A neutral vacancy on the Mo sublattice (V_{Mo}) in MoNbS2Se2 in #187 (24 atoms per supercell) was studied in GFN1-xTB (tight binding) (remark: doubtful: it relaxed to a cell whose proportions differ from the given one's by over 8%), where its near-Fermi-level density of states (DOS, window half-width ≈ 0.4 eV) equals 0.832 states/eV per atom.